DFT results

## Zn2(BO3)(OH) (P21), holes
r2SCAN with spin–orbit coupling results
S (900 K, doping 1e+18 cm⁻³): 822 μV K⁻¹
S (900 K, doping 1e+19 cm⁻³): 623 μV K⁻¹
S (900 K, doping 1e+20 cm⁻³): 425 μV K⁻¹
S (900 K, doping 1e+21 cm⁻³): 225 μV K⁻¹